DFT results

reaction IF$_{5}$(g) + e⁻ → IF$_{4}$⁺(g) + F⁻(g) + e⁻ / PBE0-D3(BJ)//ωB97X-D3(BJ) (remark: not checked against measurements) / 0 K thermochemical threshold energy 10.17 eV